Calculated properties

compound	system	method	shortest bond from adsorbate C to surface Ge [Å]	shortest bond from adsorbate O to surface Ge [Å]	largest change in C-C bond length on adsorption [Å]	largest C-O bond length change upon adsorption [Å]	largest O-H bond length change upon adsorption [Å]
trifluoroacetylacetone (enol) adsorbed on bare Ge(100), with buckled dimers (p(2×2))	0.78 intact molecules per nm²	r2SCAN+rVV10	2.04	1.87	0.128	0.116	-0.063